Simulation summary

Crystal, Space group, Case, Functional, Remark, Result, experiment
NiCo₃Mn₄, P4/mmm, "(110) surface, thickness t = 10.0 Å", r2SCAN, -, work function 4.32 eV, -
IrCoLa, Imma, "Pt_{Co} center, doped with 8.33% platinum", r2SCAN, -, density of states within about 0.4 eV of the Fermi level 1.010 states/eV per atom, -
purple plague (Al₂Au), -, "Cd_{Al} center, on 1 of 16 sublattice sites", LDA, doubtful: it includes the strain energy of another functional's geometry, substitution energy 0.89 eV, -
InAgGeS₄, I4̄, "Sn_{In} center, on 1 of 5 sublattice sites", WC, -, largest spin moment on one atom 0.131 μB, -
ZnAuMgBa, R3m, -, HSE06, -, density of states within about 0.2 eV of the Fermi level 0.431 states/eV per atom; mean Fermi velocity 7.217 10⁵ m/s, -
AuGaS2, R-3m, "O substituting for S, 1 in 14", HSE06, -, substitution energy -0.58 eV, -
Nb₂ZrSnS₈, P2/m, "neutral Nbᵢ center, 24 atoms per supercell", r2SCAN, -, density of states within about 0.4 eV of the Fermi level 0.470 states/eV per atom, -
FeF2, C2/m, "(100) surface, 7.7 Å film", HSE06, not the ground state, ionization energy 7.13 eV, -
Sn₂FeZr₆, P6̄2m, -, GAM, -, energy of formation -0.32 eV/atom, -
Zn₂CoLa₆, P6̄2m, "Au_{Zn} center, on 1 of 6 sublattice sites", optB88-vdW, -, density of states within about 0.4 eV of the Fermi level 1.269 states/eV per atom, -
Ga₂ZnPdSr, I4̄m2, "(100) surface, thickness t = 4.4 Å", HSE06, doubtful: it includes the strain energy of another functional's geometry, surface energy 0.86 J/m2, -
Co4Pt5Zn, P4/mmm, "(110) surface, 7.6 Å film", WC, -, work function 4.97 eV, -
FeTlBr₃, Pnma, "(010) surface, thickness t = 7.6 Å", HISS, -, electron affinity 2.85 eV, -
Pt₃VS₂Se₆, -, "Rh_{Pt} center (site 3 of 3) in a sheet, doped with 16.7% rhodium", mBEEF, -, electron affinity 5.53 eV, -
Mo₇V, R3̄m, "neutral antisite vanadium on the molybdenum sublattice (site 2 of 3), 32-atom supercell, V-rich conditions", vdW-DF2, doubtful: it includes the strain energy of another functional's geometry, defect formation energy -0.62 eV, -
TaInO₄, Pnc2, "neutral Ta_{In} center, 24 atoms per supercell", PBEsol, "doubtful: the moment doesn't fit the electron count, so bands are partly filled on this k-mesh", net spin moment of the cell 0.707 μB; largest spin moment on one atom 0.158 μB, -
α-CdP₂, -, "Br_{P} center (site 2 of 2), on 1 of 16 sublattice sites", RS-DDH, -, calculated widest gap near the Fermi level 1.910 eV; calculated gap between filled and empty levels 1.910 eV, undoped CdP2 (phase not stated): band gap = 1.93 eV (approximate)
Co₂CdMgLi₄N₄, Pm, -, SOGGA, not the ground state; doubtful: the cell and its end members may not have kept one structure, energy of mixing from Li2MgCoN2 and Li2CdCoN2 in the R3m structure 67.65 meV/atom, -
Ga₆In₂As₃Sb₅, Fmm2, "neutral Sbᵢ center, 32-atom cell, μi = μi(pure element)", HSE06, doubtful: it includes the strain energy of another functional's geometry, defect formation energy 3.52 eV, -
pyrite-type GeN₂, Pa3̄, "Br_{Ge} center, on 1 of 8 sublattice sites", rMS-RPBEl, -, substitution energy 8.28 eV, -
NbTiO₄, I4₁md, -, SevenNet-l3i5 (machine-learned potential), -, shear modulus (Hill average) 78.87 GPa; Young's modulus (Hill average) 209.7 GPa; elastic constant C11 390.1 GPa; elastic constant C12 45.02 GPa; elastic constant C13 155.0 GPa; elastic constant C33 364.1 GPa, -
FeYF₆, Fm3̄m, -, TASK, -, largest spin moment on one atom 4.410 μB, -
ordered Ta₀.₅Nb₀.₅O₂, I4₁, "neutral V_{O} center (site 2 of 4), 24 atoms per supercell", PBEsol, "doubtful: the average over energy may be far from the value at the Fermi level itself, and can even change the other way", density of states within about 0.4 eV of the Fermi level 0.192 states/eV per atom, -
CuO, P4₂/mmc, -, LDA+U, -, density of states within about 0.4 eV of the Fermi level 0.515 states/eV per atom, -